In₂O₃:Bi (Ia-3, 6.25% of In sites, [Bi] = 1.9×10²¹ cm⁻³), periodic array of neutral dopants, site beside 6 O, at the undoped r2SCAN lattice, site symmetry -3, no spin-orbit coupling by HSE06 on r2SCAN geometries (remark: not checked against measurements; another form is close in energy, and other methods may prefer it) → theoretical mean energy of the Bi s level in the gap above the valence band edge 1.22 eV, theoretical low-energy edge of the Bi s gap level, E − EV 1.20 eV, theoretical upper band edge of the Bi s-derived gap state, measured from the VBM 1.29 eV, occupancy of the Bi s gap level 100 %, Bi s gap level, fraction on Bi 27 %
β-Ga2O3 (C2/m) with Bi on 1.67% of the Ga sites (6.3×10²⁰ cm⁻³), periodic array of neutral dopants, site beside 6 O, at the undoped r2SCAN lattice, no spin-orbit coupling by DFT (r2SCAN) (remark: not checked against measurements) → theoretical mean energy of the Bi s level in the gap above the valence band edge 1.24 eV, theoretical low-energy edge of the Bi s gap level, E − EV 1.18 eV, theoretical upper band edge of the Bi s-derived gap state, measured from the VBM 1.26 eV, occupancy of the Bi s gap level 100 %, Bi s gap level, fraction on Bi 27 %